Calculated properties

AM05 predicts that ZnNi₃La₂Sb₄ (No. 115) (remark: doubtful: it includes the strain energy of another functional's geometry) has a formation energy of -0.52 eV per atom.
r2SCAN+rVV10 gives Mg₆Cd₂S₅Te₃ (No. 156) a hole mass (harmonic mean over directions) of 0.378 m_e.
PET-OMat-S (machine-learned potential) gives MoNi5Al4 (P4/mmm) (+1.5% biaxial strain in the (001) plane) a volume of 12.3 Å³ per atom.
DFT (LDA) predicts that InBi₂S₄I (No. 12) (remark: doubtful) has a hole mass (harmonic mean over directions) of 0.688 m_e.
DFT (r2SCAN) predicts that Nb₂Si₂CGe₃ (No. 35) (in the unit cell of Pb₂Si₂CGe₃) has a mean distance to the nearest neighbour of 2.241 Å and a mean distance from the Nb site to its 4 nearest neighbours of 2.611 Å.
DFT (PBEsol) gives Y₃AsS (No. 11) (in the unit cell of Sc₃AsS) a density of states within about 0.2 eV of the Fermi level of 0.746 states/eV per atom.
DFT (PBEsol) predicts that CaC2 (I4/mmm) (+4.5% biaxial strain in the (001) plane, other dimensions held) has a static dielectric constant of 13.6.
r2SCAN+D3(BJ) predicts that C2N2Te3 (Pnma) has a density of 4.037 g/cm³, a mean distance to the nearest neighbour of 1.643 Å, a lattice constant a of 10.21 Å, a lattice constant b of 14.66 Å, a lattice constant c of 4.782 Å and a mean distance from the Te site to its first shell of neighbours of 2.394 Å.